crystal & symmetry & system & method & remark & E$_{vac}$ − E$_{VBM}$ [eV] & measured \\
\hline
InGaAlSb$_3$(100) slab & Imm2 & film 8.9 angstroms in thickness & HSE06@PBE & - & 4.87 & - \\
ilmenite LN(0001) slab & - & film 14.2 angstroms in thickness & PBE+D2 & - & 6.71 & - \\
V$_2$MoO$_8$ & Cm & 2D slab, thickness 1 layer & rVV10 & doubtful & 8.50 & - \\
ordered CdS$_{0.5}$Te$_{0.5}$(11$\bar{2}$0) slab & P3m1 & film 4.3 angstroms in thickness & HSE06 & - & 6.31 & - \\
B2PSb & P3m1 & (11-20) surface, 6.9 Å film & PBE & - & 4.81 & - \\
beta-InSe & P63/mmc & sheet, 2 layers & r2SCAN+D3(BJ) & - & 5.94 & - \\
WSTe & R3m & sheet, 2 layers & r2SCAN+rVV10 & doubtful & 3.27 & - \\
Be2CdZnTe3Se & Cm & (010) surface, 10.3 Å film & PBEsol & - & 5.49 & - \\
wurtzite aluminum arsenide(10$\bar{1}$0) slab & - & film 13.8 angstroms in thickness & RPBE & - & 5.22 & AlAs (F-43m): ionisation energy = 6 eV \\
beta-germanium(IV) nitride(0001) slab & - & film 4.7 angstroms in thickness & HSE06 & - & 6.82 & - \\
ordered Mg$_{0.75}$Zn$_{0.25}$O & - & (100)-oriented slab, approx. thickness 8 Å, Sn instead of the outermost Mg & PBE & - & 4.24 & - \\
B$_2$CS(11$\bar{2}$0) slab & R3m & film 8.7 angstroms in thickness & LDA & - & 4.75 & - \\
magnesium plumbide(110) slab & Fm$\bar{3}$m & film 4.9 angstroms in thickness & PBE & - & 3.64 & - \\
Al4TeSeS2 & - & neutral Se vacancy in a sheet, 32-atom cell & r2SCAN & doubtful & 5.50 & - \\
strontium hydride(111) slab & Fm$\bar{3}$m & film 10.2 angstroms in thickness & LDA & - & 4.29 & - \\
zirconium diphosphide(010) slab & Pnma & film 5.3 angstroms in thickness & optB88-vdW & - & 4.15 & - \\